Simulation summary

| compound | space group | case | functional | DOS near EF (about ±0.4 eV) [states/eV per atom] |
|---|---|---|---|---|
| PbSi3Ge4 | #115 | - | GGA-PBEsol | 0.117 |
| ordered W0.5Mo0.5N | #26 | neutral Mo vacancy, supercell of 32 atoms | r2SCAN meta-GGA | 0.358 |